rev-vdW-DF2 gives the reaction N2O* → N2* + O* on Ru(0001) precovered with 2.9 PF3 per nm² (1.02 nm² cell) (remark: not checked against measurements) a reaction energy at infinite separation of the adsorbed species of -2.87 eV. r2SCAN on HSE06 geometries predicts that a nearest-neighbor V_Al–Hf_Al pair in α-Al2O3 (space group R-3c, rhombohedral) (charge +1, spin 3/2, about C1 symmetry, nucleus: O with 3 Al at 1.89 to 1.95 Å, 3.23 Å from the atom with the most spin) (remark: the ground state is unsure) has a C_Q(¹⁷O) of -11.9 MHz and an atomic spin population (Voronoi partitioning) of 0.733 electrons. r2SCAN+rVV10 on rev-vdW-DF2 geometries gives an ordered monolayer of the carboxylic acid C12H25NO2 (R-COOH → RCOO* + ½ H2, R = 11-aminoundecyl) on bare NiAl(110) (remark: not checked against measurements; a small difference, which magnifies errors) a differential reaction energy per molecule from 3.46 to 4.33 molecules/nm² (negative = favorable) of -3.1 eV. r2SCAN predicts that Ag_i diffusion in NbSi2 (space group P6_222, hexagonal) has a μ(Ag) at the transition state of 0 Bohr magnetons, a relaxation volume ΔV_rel at the transition state of 22.1 Å³, a minimum Ag-Si distance at the transition state of 2.56 Å and a minimum Ag-Nb distance at the transition state of 2.74 Å. rev-vdW-DF2 gives the reaction W(CH3)* → W* + CH3* on Si-terminated tetragonal WSi2(112) precovered with 14.5 Si per nm² (1.24 nm² cell) (remark: this method puts whole depositions too far uphill; the surface itself rearranges; an adsorbed state may be short-lived; the search may have missed a lower arrangement of the layer) a reaction energy at infinite separation of the adsorbed species of -1.06 eV. RPBE gives F diffusion in fcc Cu (bulk) (remark: the same calculation in r2SCAN missed its lab check) a F–V pair migration energy (Cu sites) of 0.91 eV and an energy barrier for interstitial F migration of 0.16 eV. RPBE ΔSCF on r2SCAN+rVV10 geometries gives an S atom (in C2H5S; bonded to C, and to 3 W of the surface) of reacted EtSH (split into C2H5S (on W) and H (on W)) on (110) surface of tungsten with a 2×1 superstructure of oxygen in threefold hollows at half-monolayer coverage (coverage 0.88 per nm²) (remark: not checked against measurements; other products may be lower) a core-level S 2p3/2 binding-energy shift (relative to S bonded to H and C in gaseous EtSH, after adding the adsorbate-free surface's work function) of -1.73 eV. r2SCAN predicts that vacancy-mediated migration of antimony in TiSi (space group Pnma, orthorhombic) (on Si's site, paired with a vacancy of Si, axes b < c < a) has a Bader charge of Sb in the lowest-energy configuration of -1.28 e, a magnetic moment of the antimony atom in the minimum-energy configuration of 0.02 Bohr magnetons, a ΔV_rel (ground state) of 5.6 Å³, a shortest Sb-Si distance in the lowest-energy state of 2.59 Å and a shortest Sb-Ti distance in the lowest-energy state of 2.62 Å.